Calculated properties

Task: estimate the r2SCAN with HSE06's shift result for a-Si-C-O (9 at.% C and 7 at.% O, balance Si, 2.411 g/cc) (remark: a learned potential made the glass; this method failed a lab check: refractive index).
Answer: optical constant n at 633 nm 3.992

Task: estimate the r2SCAN+rVV10 result for a-Ge-Te-Sb (30 at.% Te and 25 at.% Sb, balance Ge) (remark: a learned potential made the glass).
Answer: c_v (harmonic, 500 K) 0.243 J g⁻¹ K⁻¹ and c_v (harmonic, 600 K) 0.244 J g⁻¹ K⁻¹